First-principles data

HSE06 run on W4C3 in R-3m finished: lowest ω_opt(Γ) (< 0 if imaginary) = 73.80 1/cm
MACE-MPA-0 (machine-learned potential) run on Mg2Cd3Se4Te in Imm2 finished: lowest ω_opt(Γ) (< 0 if imaginary) = 32.76 1/cm
r²SCAN run on hexagonal In2Lu in P6/mmm, No. 191 finished: lowest ω_opt(Γ) (< 0 if imaginary) = 34.35 1/cm
PET-OMat-S (machine-learned potential) run on trigonal CuIn5Pd4 in P3m1, No. 156 finished: lowest ω_opt(Γ) (< 0 if imaginary) = 13.03 1/cm
PBEsol run on powellite (CaMoO4), (001) biaxial strain, ε∥ = +2%, ε⊥ = 0 finished: lowest ω_opt(Γ) (< 0 if imaginary) = 109.7 1/cm, orientationally averaged electronic relative permittivity εr,∞ = 3.961, direction-averaged n(0) = 1.990, birefringence Δn (ne − no) = 0.008; vs observed: unstrained CaMoO4 (powellite, I41/a): size of the birefringence = 0.011 (at 589 nm); unstrained CaMoO4 (powellite, tetragonal, I41/a): refractive index = 1.974 (at 589 nm)
SevenNet-l3i5+D3(BJ) (machine-learned potential) run on monoclinic C2H3AuClN in P2_1/m, No. 11, at 0.5 GPa finished: lowest ω_opt(Γ) (< 0 if imaginary) = 31.78 1/cm
SevenNet-l3i5 (machine-learned potential) run on monoclinic Ag2Cu5 in C2/c, No. 15 finished: lowest ω_opt(Γ) (< 0 if imaginary) = 57.65 1/cm
MACE-MPA-0 (machine-learned potential) run on tetragonal Au2BiSr2 in P4/mbm, No. 127 finished: lowest ω_opt(Γ) (< 0 if imaginary) = 29.53 1/cm